RuCl4(ads) → RuCl3(ads) + Cl(ads) on Ru(0001) at a Zn precoverage of 15.7 nm⁻², lateral cell area: 1.02 nm²
functional: rev-vdW-DF2
Ru-Cl distance in the transition state (breaking bond): 3.57 Å
magnitude of the transition state's imaginary frequency (rigid slab): 190 cm-1
net Bader charge on the adsorbate in the transition state: -1.73 e
zero-point correction to the forward barrier: -0.03 eV